Task: estimate the rev-vdW-DF2 result for a bilayer of GaSe-type GaInS2 (S-Ga-In-S from the bottom) on PtSe2 in AbC BccB stacking (sites lettered from the bottom, anions in capitals, strained to a common lattice) (remark: not checked against measurements).
Answer: calculated band gap 1.26 eV

Task: estimate the HSE06 on r2SCAN+rVV10 geometries result for zinc blende ZnO with S on 8.33% of the anion sites (stress-free, Zn48O44S4 cell) (remark: this method missed its lab check).
Answer: calculated band gap (counting any defect levels) 2.19 eV

Q: What does HSE06 on r2SCAN+rVV10 geometries give for wz-Al<sub>0.67</sub>Sc<sub>0.33</sub>N:Ca,Ti with 2.08% Ca and 2.08% Ti as percentages of all cation sites (fully relaxed Al<sub>30</sub>Sc<sub>16</sub>TiCaN<sub>48</sub> supercell, one special quasi-random structure) (remark: this method missed its lab check)?
A: The calculated band gap (counting any defect levels) is 4.28 eV.

Task: estimate the HSE06 on r2SCAN+rVV10 geometries result for monoclinic (P21/c) ZrO2 with Y on 3.12% of the cation sites and V on 3.12% of the cation sites (stress-free, one quasi-random Zr30YVO64 cell) (remark: not checked against measurements).
Answer: calculated band gap (counting any defect levels) 3.15 eV

Task: estimate the DFT (LDA) result for (Na, Ga) co-doped layered hexagonal ZnO with 8.33% Na and 8.33% Ga on the cation sites, layers held flat (fully relaxed Zn<sub>40</sub>Na<sub>4</sub>Ga<sub>4</sub>O<sub>48</sub> supercell, one special quasi-random structure) (remark: the same calculation in HSE06 missed its lab check).
Answer: calculated band gap (counting any defect levels) 0.85 eV

Task: estimate the r2SCAN+rVV10 result for gadolinium-doped ZrO<sub>2</sub>, antipolar orthorhombic phase (Pbca), 12.5% of cation sites doped, 3.12% of oxygen sites vacant as compensation (-2% biaxial strain relative to the polar phase's (111) plane, lowest-energy orientation for this phase, one Zr<sub>28</sub>Gd<sub>4</sub>O<sub>62</sub> SQS cell) (remark: not checked against measurements; 4f levels left out).
Answer: calculated band gap (counting any defect levels) 4.20 eV

Q: What does hybrid DFT (HSE06) give for polar Pca2₁ HfO<sub>2</sub> with cation-site fractions of 6.25% Mg and 12.5% Nb (fully relaxed Hf<sub>26</sub>Nb<sub>4</sub>Mg<sub>2</sub>O<sub>64</sub> supercell, one special quasi-random structure) (remark: not checked against measurements)?
A: The calculated band gap (counting any defect levels) is 4.50 eV.

Q: What does HSE06 on r2SCAN+rVV10 geometries give for wz-AlN:Zn,Hf with 8.33% Zn and 8.33% Hf as percentages of all cation sites ((0001)-oriented film at -1% biaxial strain, single Al<sub>40</sub>Zn<sub>4</sub>Hf<sub>4</sub>N<sub>48</sub> special quasirandom structure, lowest unconstrained polarization-switching path found for 48 formula units)?
A: The calculated band gap (at the transition state) is 3.72 eV.

Task: estimate the DD-PBE0 on r2SCAN+rVV10 geometries result for anatase TiO<sub>2</sub> co-doped with 1 Er and 1 Ta on Ti sites per 16 formula units (space group P1, fully optimized lattice, most stable atomic arrangement found) (remark: not checked against measurements; 4f levels left out).
Answer: calculated band gap 3.56 eV

Q: What does HSE06 on r2SCAN+rVV10 geometries give for layered hexagonal AlN with Hf donors on 6.25% of the cation sublattice and compensating metal-site vacancies on 2.08% of it, flat layers imposed (in-plane cell vectors of the wurtzite phase's (0001) plane scaled by 0% biaxial strain, one special quasi-random Al<sub>44</sub>Hf<sub>3</sub>N<sub>48</sub> cell) (remark: this method missed its lab check)?
A: The calculated band gap (counting any defect levels) is 3.90 eV.

Task: estimate the DFT (r2SCAN) result for Sr+Ge co-substituted AlN in the zinc blende structure (cation site fractions: Sr 12.5%, Ge 12.5%) (fully relaxed Al<sub>36</sub>Sr<sub>6</sub>Ge<sub>6</sub>N<sub>48</sub> supercell, one special quasi-random structure) (remark: the same calculation in HSE06 missed its lab check).
Answer: calculated band gap (counting any defect levels) 2.14 eV

Q: What does HSE06 on r2SCAN+rVV10 geometries give for polar orthorhombic (Pca21) HfO<sub>2</sub> with Sn on 6.25% of the cation sites ((111)-oriented film at +2% biaxial strain, single Hf<sub>30</sub>Sn<sub>2</sub>O<sub>64</sub> special quasirandom structure, lowest unconstrained polarization-switching path found for 32 formula units)?
A: The calculated band gap (at the transition state) is 5.34 eV.